DFT results

| formula | symmetry | system | theory | remark | result | experiment |
|---|---|---|---|---|---|---|
| Pt4GeSi3 | Pm | Zn substituting for Si (site 2 of 3), 1 in 12 | DFT (PBE) | - | lattice constant a 5.678 Å; lattice constant b 3.653 Å; lattice constant c 6.077 Å; mean distance from the doped site to its 8 nearest neighbours 2.679 Å; change in volume per atom -0.075 % | - |
| CdZnO2 | P3m1 | - | DFT (PBE) | - | lattice constant a 3.445 Å; lattice constant c 17.09 Å | - |
| intermetallic Ti<sub>2</sub>CdPb | No. 47 | substitutional aluminum impurity at the cadmium site (Al<sub>Cd</sub>), 1-in-8 replacement | DFT (PBE) | - | lattice constant a 3.074 Å; lattice constant b 4.232 Å; lattice constant c 6.071 Å; mean distance from the doped site to its 12 nearest neighbours 2.975 Å; change in volume per atom -0.654 % | - |
| TiSiC<sub>2</sub> | No. 156 | substitutional aluminum impurity at the silicon site (Al<sub>Si</sub>) (site 1 of 2), 1-in-8 replacement | DFT (r2SCAN) | - | lattice constant a 3.213 Å; lattice constant c 10.59 Å; mean distance from the doped site to its 4 nearest neighbours 2.021 Å; change in volume per atom 1.051 % | - |
| ScInGa<sub>2</sub>O<sub>6</sub> (scandium indium gallium oxide) | No. 164 | substitutional aluminum impurity at the gallium site (Al<sub>Ga</sub>), 1-in-6 replacement | DFT (PBEsol) | - | lattice constant a 3.300 Å; lattice constant c 11.85 Å; mean distance from the doped site to its 5 nearest neighbours 1.868 Å; change in volume per atom -0.960 % | - |
| MoGe (molybdenum germanide) | No. 191 | - | DFT (PBE) | - | lattice constant a 5.406 Å; lattice constant c 4.335 Å; density 7.654 g/cm³; mean distance to the nearest neighbour 2.676 Å; shortest distance between two atoms 2.671 Å | - |
| intermetallic TaRu | No. 166 | - | DFT (PBEsol) | - | lattice constant a 2.914 Å; lattice constant c 12.84 Å; density 14.88 g/cm³; mean distance to the nearest neighbour 2.722 Å; shortest distance between two atoms 2.722 Å | TaRu (L1_0, P4/mmm): density = 14.83 g/cm³ |
| WReSe4 | Cm | - | PBE+D3(BJ) | - | lattice constant a 13.01 Å; lattice constant b 3.234 Å; lattice constant c 5.687 Å; density 9.638 g/cm³; mean distance to the nearest neighbour 2.514 Å; β of the conventional cell 98.87 ° | - |
| VCr<sub>2</sub>AlO<sub>6</sub> (vanadium chromium aluminum oxide) | No. 146 | substitutional gallium impurity at the aluminum site (Ga<sub>Al</sub>), 1-in-4 replacement | DFT (PBE) | not the ground state | lattice constant a 5.001 Å; lattice constant c 13.59 Å; mean distance from the doped site to its 6 nearest neighbours 2.016 Å; change in volume per atom 0.867 % | - |
| WAs (tungsten arsenide) | No. 186 | - | DFT (PBE) | - | lattice constant a 3.019 Å; lattice constant c 8.872 Å; density 12.27 g/cm³; mean distance to the nearest neighbour 2.560 Å; shortest distance between two atoms 2.560 Å | - |
| TiMo<sub>3</sub>N<sub>4</sub> (titanium molybdenum nitride) | No. 164 | substitutional boron impurity at the nitrogen site (B<sub>N</sub>) (next to 3 Mo and 3 Ti), 25% B doping, +2% biaxial strain in the (0001) plane | DFT-LDA | - | lattice constant a 2.867 Å; lattice constant c 11.18 Å; mean distance from the doped site to its 6 nearest neighbours 2.205 Å; change in volume per atom 1.831 % | - |
| reidite (ZrSiO4) | I41/a | Nb substituting for Zr, 1 in 4 | DFT (PBE) | - | lattice constant a 4.771 Å; lattice constant c 10.49 Å; mean distance from the doped site to its 8 nearest neighbours 2.195 Å; change in volume per atom -1.239 % | - |